DFT results

The removal of one surface atom as H2O(g) on initially clean rutile GeO2(110) with 1.9 adsorbed HCl molecules per nm² (1.07 nm² surface cell) was studied in HSE06//r2SCAN+rVV10 (remark: not checked against measurements; an upper bound; sensitive to the slab's thickness), where its removal energy (at the easiest site found, with any ligands taken from the surface) equals 3.86 eV. a cluster of 4 Ag atoms on the bare RuO2(110) surface (energetically preferred flat adsorption geometry) was studied in PBEsol (remark: the slab's magnetism may be an artefact), where its shortest Ag-Ag distance within the cluster equals 2.58 Å, its shortest distance to a surface O atom equals 2.17 Å, its net Bader charge on the cluster equals 1.04 e, its net Hirshfeld spin moment on the cluster equals 0.0 μB and its adhesion energy against the free cluster frozen in this shape (positive if bound) equals 4.98 eV. Within r2SCAN+rVV10, anatase TiO2:In (2 In replacing Ti, 1 O vacancy, 16-formula-unit cell) (most stable of the arrangements considered, mechanically free, symmetry Pm) (remark: not checked against measurements) is found to have a shortest lattice constant of 3.780 Å, a middle lattice constant of 3.781 Å, a longest lattice constant of 9.844 Å, a volume per formula unit of 35.18 Å³ and a largest displacement from an ideal site of 0.62 Å. Within r2SCAN+rVV10//rev-vdW-DF2, the sublimation Ga2(C11H23NO3)2(Me)2(s) → Ga2(C11H23NO3)2(Me)2(g) (C11H23NO3 has SMILES COCCN(CC(C)(C)[O-])CC(C)(C)[O-]) (hypothetical P-1 molecular crystal with the packing of its Al counterpart, primitive cell with Z = 1) (remark: the same calculation in rev-vdW-DF2 missed its lab check on differences between like compounds) is found to have a static sublimation energy (no vibrations) of 209.2 kJ/mol and a sublimation enthalpy at 298 K of 202.3 kJ/mol. Within PBE0-D3(BJ)/SMD//B3LYP-D4, the oxidation of Si(GeH3)3-H (a cluster analogue of SiGe) at its Si-H bond by ethaneperoxoic acid in aqueous media (3 extra explicit H2O, [etchant] = 1 M, multistep oxidation, not the lowest path found) (remark: this method missed its lab check) is found to have a Gibbs energy barrier at 25 °C (largest rise from the reactants or any minimum reached first) of 125.5 kJ/mol. Within rev-vdW-DF2, Si-terminated TaSi2(10-12) with subsurface interstitial N (most favorable subsurface site in the top 2.15 Å for the most weakly adsorbed atom at a coverage of 9.8 N atoms per nm² (10 per supercell), the rest left on the surface) (remark: the layer reconstructs the surface, and other reconstructions may be lower; metastable, as a structure with a displaced host atom lies lower) is found to have a vibrational frequency of N in the fixed host (lowest of three modes) of 453 cm⁻¹, a vibrational frequency of N in the fixed host (middle of three modes) of 645 cm⁻¹ and a vibrational frequency of N in the fixed host (highest of three modes) of 766 cm⁻¹. Within r2SCAN+rVV10, the etch step (*Ge)2(*GeH)Ge(SH) + HF(g) → (*Ge)(*GeH)GeF(SH) + *GeH (HF breaking the Ge-Ge back bond) on Ge(100)-(2×1), with one SH and one H on each dimer, and every SH on the same side of the row (at a site where one Ge atom starts bonded to S at 2.26, Ge at 2.45, Ge at 2.46, Ge at 2.50 Å, 1.28 nm² cell) (remark: this method missed its lab check on barriers; a lower path may exist) is found to have an activation barrier (from the adsorbed state) of 1.97 eV, a transition-state energy (relative to the separated reactants) of 1.45 eV and a reverse barrier of 1.07 eV. Within HSE06, hydrogen interstitial (H_i) in a-In-Si-Zn-O with In:Si:Zn = 3:1:2 (simulation cell of 145 atoms, sample ID 3) (remark: a learned potential made the glass; not checked against measurements; the RPA puts such levels lower in energy) is found to have a transition level below conduction band (+1/-1, between each charge's most stable site, counting only the hydride at -1) of -0.56 eV and a transition level below conduction band (+1/-1, between each charge's most stable site) of -0.31 eV.